{"compound": "Sr3Fe2RuO9", "space_group": "P-3m1, trigonal", "system": "(01-12) face, outermost layer half a plane of O, subsurface SrFeO, 2 O and SrFeO", "method": "r2SCAN", "work function [eV]": 4.62}
{"compound": "MnCo4Al5", "space_group": "P4/mmm, tetragonal", "system": "(001) face, outermost layer Mn, subsurface Al", "method": "r2SCAN", "work function [eV]": 3.70}
{"compound": "Co2CrGa Heusler alloy", "system": "(111) face, outermost layer Cr, subsurface Co", "method": "r2SCAN", "work function [eV]": 3.81}
{"compound": "Ba3Pt2O7", "space_group": "Cc, monoclinic", "system": "(130) face, outermost layer Ba (out of Ba6O), subsurface Ba", "method": "r2SCAN", "work function [eV]": 2.12}
{"compound": "La5Ru3Al2", "space_group": "I213", "system": "(110) surface, ending in half a plane of LaRu over La", "method": "r2SCAN", "work function [eV]": 2.59}
{"compound": "Ce2IrIn8", "space_group": "P4/mmm, tetragonal", "system": "(100) face, outermost layer Ce2IrIn3, subsurface 5 In", "method": "r2SCAN", "work function [eV]": 3.51}
{"compound": "Zr7S12", "space_group": "P-1, triclinic", "system": "(010) face, outermost layer 2 S, subsurface 2 S and 4 Zr", "method": "r2SCAN", "work function [eV]": 4.71}
{"compound": "ScNb2Al4", "space_group": "I4/mmm", "system": "(100) surface, ending in 2 Al over ScNb2", "method": "r2SCAN", "work function [eV]": 4.42}
{"compound": "Li2IrSi3", "space_group": "P63/mmc, hexagonal", "system": "(0001) face, outermost layer half a plane of Si, subsurface Li", "method": "r2SCAN", "work function [eV]": 4.73}
{"compound": "ScMg2Rh", "space_group": "I4/mmm", "system": "(001) surface, ending in 2 Mg over Mg", "method": "r2SCAN", "work function [eV]": 3.30}
{"compound": "Mg3V2Al18", "space_group": "Fd-3m, cubic", "system": "(100) face, outermost layer 2 Al, subsurface MgAl4", "method": "r2SCAN", "work function [eV]": 4.44}
{"compound": "YGe3", "space_group": "Cmcm, orthorhombic", "system": "(010) face, outermost layer Y, subsurface Ge", "method": "r2SCAN", "work function [eV]": 2.54}
{"compound": "Mg4Pt3Au", "space_group": "P4/mmm, tetragonal", "system": "(101) face, outermost layer half a plane of Pt, subsurface Mg and Au", "method": "r2SCAN", "work function [eV]": 3.82}
{"compound": "Ca2FeNi3Ge4", "space_group": "P-4m2, tetragonal", "system": "(100) face, outermost layer CaFeNiGe2, subsurface CaNi2Ge2", "method": "r2SCAN", "work function [eV]": 3.99}
{"compound": "CaCu4In", "space_group": "F-43m, cubic", "system": "(110) face, outermost layer 2 Cu, subsurface CaCu2In", "method": "r2SCAN", "work function [eV]": 4.21}
{"compound": "HoZn3", "space_group": "Pnma, orthorhombic", "system": "(100) face, outermost layer half a plane of Zn, subsurface Zn and Zn", "method": "r2SCAN", "work function [eV]": 4.17}